[hybrid DFT (HSE06)] Sr2CN2F2 (P-3m1), (11-20) surface, 6.0 Å film: surface energy per unit area = 0.57 J m⁻²
[r2SCAN+rVV10] Hf2Ni2Sn (100) surface (P42/mnm, #136), 14.0 Å thin film (remark: doubtful: it includes the strain energy of another functional's geometry): surface energy per unit area = 2.32 J m⁻²